ZrO<sub>2</sub>, interstitial Zn (Zn<sub>i</sub>) diffusion, monoclinic, doubly positive; DFT (r2SCAN) (remark: this method missed its lab check); E<sub>mig</sub> (within the (1 0 0) plane): 2.11 eV
ordered Si<sub>0.5</sub>Ge<sub>0.5</sub> (F-43m, cubic), interstitial Na (Na<sub>i</sub>) diffusion, ordered zinc-blende, singly positive; hybrid DFT (HSE06); ΔE<sub>m</sub> for 3D migration: 1.09 eV
InP, H migration by the interstitial mechanism, zinc-blende, charge +1; RPA+ on HSE06's orbitals; ΔE<sub>m</sub> for three-dimensional migration: 1.01 eV
InGaZnO<sub>4</sub>, interstitial N (N<sub>i</sub>) diffusion, ordered crystalline, triply positive; CCSD(T) embedded in RPA+ (remark: this method missed its lab check); E<sub>m</sub> along [0 1 0]: 0.99 eV
Pt (Fm-3m, cubic), diffusion of the Si<sub>Pt</sub>-V<sub>Pt</sub> complex, fcc; DFT (r2SCAN) (remark: The final single points moved r2SCAN's barrier by -0.10 eV, so it depends on the k-points, or on which electronic state a run finds); ΔE<sub>m</sub> for 3D migration: 0.33 eV; activation energy for diffusion: 0.69 eV; single-vacancy formation energy: 0.58 eV; E<sub>bind</sub> of the vacancy-impurity complex (attractive if > 0): 0.22 eV
HfO2 (P21/c), C migration by the interstitial mechanism, monoclinic, charge +4; DFT (r2SCAN); E<sub>m</sub> along [0 0 1]: 0.69 eV; upper bound on the migration barrier in the (1 0 0) plane: 1.38 eV; 3D migration energy E<sub>m</sub> (upper bound): 3.23 eV
GaAs, interstitial H (H<sub>i</sub>) diffusion, zinc-blende, singly positive; CCSD(T) embedded in RPA+ (remark: The region's orbitals weren't clearly set apart from the rest in both structures, so the two regions may not be alike); ΔE<sub>m</sub> for three-dimensional migration: 0.72 eV
TiO<sub>2</sub>, interstitial Na (Na<sub>i</sub>) diffusion, anatase, singly positive; CCSD(T) embedded in RPA+ (remark: this method missed its lab check); ΔE<sub>m</sub> for three-dimensional migration: 0.54 eV
Al (Fm-3m, cubic), diffusion of the In<sub>Al</sub>-V<sub>Al</sub> complex, fcc; DFT (r2SCAN); ΔE<sub>m</sub> for 3D migration: 0.87 eV; highest transition state energy for dopant hopping: 0.40 eV; activation energy for diffusion: 1.40 eV; single-vacancy formation energy: 0.79 eV; E<sub>bind</sub> of the vacancy-impurity complex (attractive if > 0): 0.26 eV [experimental value: Al (phase not stated): activation energy of diffusion 27.6 kcal/mol, or 1.2 eV (polycrystal, for In, 673 to 873 K, radioactive tracer)]
BN (P6<sub>3</sub>/mmc, hexagonal), interstitial Ga (Ga<sub>i</sub>) diffusion, hexagonal, singly positive; DFT (r2SCAN); E<sub>mig</sub> within the (0 0 1) plane: 0.22 eV
CaF<sub>2</sub> (Fm-3m, cubic), interstitial As (As<sub>i</sub>) diffusion, fluorite-type, triply positive; hybrid DFT (HSE06) (remark: 3 of the search's elastic bands or relaxations gave no result, which could hide a lower path; r2SCAN's barrier changed by -0.37 eV from the smaller supercell to the larger, so it may not be converged in the cell's size; The lowest form's or the saddle's largest moves, in the smaller cell and then in HSE06, add up to over 0.8 Å, so HSE06's value is less sure); ΔE<sub>m</sub> for 3D migration: 2.40 eV
GaN, V<sub>N</sub> migration, wurtzite, triply positive; CCSD(T) embedded in RPA+ (remark: not checked against measurements); E<sub>mig</sub> for a single NN jump of 3.18 Å: 2.97 eV